Computed values

| compound | space group | case | theory | lowest ω_opt(Γ) (< 0 if imaginary) [1/cm] |
|---|---|---|---|---|
| CuCd2InSe4 | Cm | +2% biaxial strain in the (010) plane, other dimensions held | DFT-r2SCAN | 40.03 |
| B1 zinc monoxide | - | +0.5% uniaxial strain along [001] | DFT (LDA) | 226.4 |
| TiAl2Si | I4/mmm | - | DFT-HSE06 | 206.7 |
| NiRhAl2 | Fm-3m | - | DFT-HSE06 | 163.6 |
| Ir2Mg3 | P-3m1 | - | DFT-r2SCAN | 89.28 |
| Ba4Ag | Pm-3m | - | SG4 | 34.73 |
| HP1-silicon(IV) sulfide | - | +2.4% uniaxial strain along [010], other dimensions held | r2SCAN+D3(BJ) | 81.14 |
| barium hexafluoropalladate(IV) | Fm-3m | - | DFT-HSE06 | -25.07 |